First-principles data

HgGaSbTe (R3m) | Boltzmann equation in r2SCAN+rVV10 (remark: without scattering by electrons) | ratio of the best direction's lattice thermal conductivity to the worst's at 300 K by the Boltzmann equation in r2SCAN: 1.80 | lattice thermal conductivity in its worst direction at 300 K by the Boltzmann equation in r2SCAN: 1.21 W/(m K) | mean lattice thermal conductivity at 300 K by the Boltzmann equation in r2SCAN: 1.85 W/(m K) | mean lattice thermal conductivity in r2SCAN with dispersion forces at 300 K in grains of 20 nm: 1.008 W/(m K)
rock-salt MnO (Fm-3m) | Boltzmann equation in r2SCAN+rVV10 (remark: without scattering by spins) | ratio of the best direction's lattice thermal conductivity to the worst's at 300 K by the Boltzmann equation in r2SCAN: 1.00 | lattice thermal conductivity in its worst direction at 300 K by the Boltzmann equation in r2SCAN: 11.80 W/(m K) | mean lattice thermal conductivity at 300 K by the Boltzmann equation in r2SCAN: 11.80 W/(m K) [experimental value: thermal conductivity 0.1 W/(cm K) (single crystal, 310 K, Verneuil-grown, unannealed)]
tetragonal EuIr4In2Ge4 (I-42m) | Boltzmann equation in r2SCAN (remark: without scattering by electrons or spins) | ratio of the best direction's lattice thermal conductivity to the worst's at 300 K by the Boltzmann equation in r2SCAN: 1.04 | lattice thermal conductivity in its worst direction at 300 K by the Boltzmann equation in r2SCAN: 3.47 W/(m K) | mean lattice thermal conductivity in r2SCAN at 300 K: 3.51 W/(m K)
tetragonal BeSnSb2 (I-42d) | Boltzmann equation in r2SCAN+rVV10 | ratio of the best direction's lattice thermal conductivity to the worst's at 300 K by the Boltzmann equation in r2SCAN: 1.14 | lattice thermal conductivity in its worst direction at 300 K by the Boltzmann equation in r2SCAN: 18.41 W/(m K) | mean width of the phonons, as a share of their frequency, in r2SCAN with dispersion forces at 300 K: 0.4 % | mean lattice thermal conductivity at 300 K by the Boltzmann equation in r2SCAN: 20.17 W/(m K)